Calculated properties

TlInS2 in R-3m | HSE06 with spin-orbit coupling where it matters, averaged at 300 K, over all directions | ⟨m<sub>h</sub>*⟩ (HSE06): 0.36 mₑ